orthorhombic CBr2Se4 (Pna21, No. 33) by DD-RSH-CAM => calculated bandgap energy 2.59 eV
trigonal BaSrTe2O8 (P-3m1, No. 164) by DD-r2SCANH => calculated minimum direct band gap 6.761 eV